| compound | symmetry | case | method | remark | result |
|---|---|---|---|---|---|
| hexagonal La2O3 | P-3m1 | interstitial S, in the lowest form on its migration path | DFT (r2SCAN) | a rival form or path lies close; not checked against measurements | Ω_rel for q = +2 with EF at the valence-band maximum 20.1 Å3; relaxation volume for q = +2, EF at the CBM 20.7 Å3 |
| Sb-site-doped GaSb (F-43m) with 2.7×10²⁰ Se atoms per cm³ (1.56% of that sublattice) | - | periodically repeated neutral impurity, at the pure host's r2SCAN+rVV10 lattice constants, SOC not included | DFT (r2SCAN) | not checked against measurements | rigid-band Fermi level above the CBM of the pristine host at the same electron density 0.424 eV; density of states at EF with the host bands unperturbed and EF shifted to give the same electron concentration 1.9e+21 per eV per cm³ |
| hydroxylated monoclinic HfO2(-111) surface (2.3 terminal OH/nm², 2.3 bridging OH/nm²) | - | Al atom (bonded to 3 N, and to O of the surface) of intact adsorbed Al(NMe2)3, 0.76 nm⁻² coverage | PBEsol ΔSCF on r2SCAN+rVV10 geometries | not checked against measurements | core-level Al 2p3/2 binding-energy shift (relative to Al bonded to 3 N in gaseous Al(NMe2)3) -0.42 eV |
| zinc-blende GaAs | F-43m | Be on Ga's site next to Ga on As's site, charge +1 | DFT (r2SCAN) | the ground state's spin is unsure | average partial charge from Bader analysis of 2 gallium atoms 4.3 Å away from the defect center 0.67 e; average partial charge from Bader analysis of 2 arsenic atoms 4.5 Å away from the defect center -0.65 e; net Bader charge of one gallium atom located 4.6 Å from the centre of the defect 0.66 e; average partial charge from Bader analysis of 2 gallium atoms 4.8 Å away from the defect center 0.66 e; average partial charge from Bader analysis of 2 arsenic atoms 5.2 Å away from the defect center -0.65 e; net Bader charge of one arsenic atom located 5.5 Å from the centre of the defect -0.65 e |
| amorphous InGaZnO_x (In/Ga/Zn molar ratio 1/4/1) | - | Zn atom (bonded to 4 O; to 5 O without the defect; 3.51 Å from the defect) at an O vacancy (charge +2; the missing O was bonded to 2 Ga and 1 Zn; nearest metals Zn at 2.0 Å, Ga at 2.4 Å, Ga at 3.0 Å, Zn at 3.5 Å and In at 3.6 Å) | HSE06 on r2SCAN geometries | such values missed their lab check; a learned potential made the glass | nuclear quadrupole coupling constant C_Q of ⁶⁷Zn 32.9 MHz |
| AlH2(N(CH3)3) adsorbed on Al/Ru-terminated RuAl(110) | - | - | optB88-vdW//rev-vdW-DF2 | the same calculation in rev-vdW-DF2 missed its lab check | reaction energy to form it from solid aluminum and gaseous CH4, NH3 and H2 -0.81 eV |
| NH2(ads) on Si-terminated t-WSi2(112) (N precoverage = 7.2 nm⁻²) | - | 1.24 nm² surface supercell | rev-vdW-DF2 | the surface itself rearranges | net QTAIM charge on the adsorbate -0.75 e; adsorption-induced work function change -0.21 eV; highest harmonic vibrational frequency of the adsorbate 3553 cm^-1 |
| an N vacancy with added F near the interface of Si3N4 on the polar faces of GaN | - | 5.1 Å into the amorphous Si3N4 from interface 1, the Ga face, (0001), of GaN against Si3N4 | HISS | one site in one model; includes a wider rearrangement of the stack; the carrier is trapped on other atoms nearby; not checked against measurements | Eb(F) at constant q = +2 (vs. free F atom, Eb > 0 means bound) 4.93 eV |